DFT results

* intermetallic RhCu2Al3(11-20) surface (No. 164), film 4.2 angstroms in thickness: HISS (remark: doubtful) density of states within about 0.2 eV of the Fermi level 0.291 states/eV per atom
* intermetallic TiAg3Zn12 (No. 123), neutral zinc monovacancy (site 1 of 5), 32-atom host supercell: HISS density of states within about 0.4 eV of the Fermi level 0.245 states/eV per atom
* Hg3Zn2Te5 (mercury zinc telluride) (No. 5), substitutional cadmium impurity at the mercury site (site 2 of 2), sublattice concentration 1/9: r²SCAN substitution energy -0.7 eV
* SrCaGe (strontium calcium germanide) (No. 129), (100)-oriented surface, film 22.0 angstroms in thickness: GGA-PBEsol electron affinity 2.6 eV
* PtSTe (No. 6), substitutional chlorine impurity at the sulfur site (site 3 of 4), sublattice concentration 1/16: optB88-vdW (remark: doubtful: it includes the strain energy of another functional's geometry) substitution energy -0.1 eV
* Ge9Si6Sn (No. 160), neutral germanium monovacancy (site 2 of 9), 48-atom simulation cell, with respect to the elemental phases: r2SCAN+SOC (remark: doubtful: it includes the strain energy of another functional's geometry) defect formation energy 3.1 eV
* SrSnS2 (strontium tin sulfide) (No. 11), (100)-oriented surface, film 8.4 angstroms in thickness: HISS ionization potential 5.0 eV
* TiV3N2 (titanium vanadium nitride) (No. 74): r²SCAN mean distance from V to its 3 nearest neighbours 1.987 Å